First-principles data

[r2SCAN meta-GGA] LaNi2Cu2Al (Cmmm): shear modulus μ = 47 GPa, Young modulus = 123 GPa
[r2SCAN+rVV10] monoclinic Y2RhGa (#11): mean atomic volume = 22.2 Å³/atom
[r2SCAN meta-GGA] Zr32C31 (Pm-3m): E_form = -1.00 eV/atom
[r2SCAN meta-GGA] orthorhombic La2CoSn4 (#38): E_form = -0.62 eV/atom
[r2SCAN meta-GGA] orthorhombic Ti3B4 (001) (#71): electron work function = 3.66 eV
[HSE06+MBD-FI (on r2SCAN+rVV10's structures)] InSbSe (P21/m), scheme: MBD-FI, parts: layers: E_exf (HSE06+MBD-FI) = 20.4 meV/Å^2
[HSE06 hybrid DFT] stillwellite-type PrGeBO5 (#144): E_form = -2.63 eV/atom
[r2SCAN+rVV10] orthorhombic Ge2Te2S (#36): ρ_calc = 5.61 g/cc, decomposition energy (negative if stable) = 102 meV per atom, cohesive energy = 3.30 eV/atom, DOS(EF) = 0.38 per eV per atom
[r2SCAN+rVV10] InSi3Bi (P21/m): ρ_calc = 6.22 g/cc, decomposition energy (negative if stable) = 415 meV per atom, cohesive energy = 3.53 eV/atom, DOS(EF) = 0.44 per eV per atom
[r2SCAN meta-GGA] monoclinic Tb2MgIr2 (001) (#15): electron work function = 3.06 eV
[r2SCAN meta-GGA] ZrIn (P4/mmm): ρ_calc = 7.80 g/cc, cohesive energy = 4.48 eV/atom, DOS(EF) = 0.577 per eV per atom
[r2SCAN meta-GGA] Co3Pb5Si (C2/m): net magnetization = 0.23 μB/atom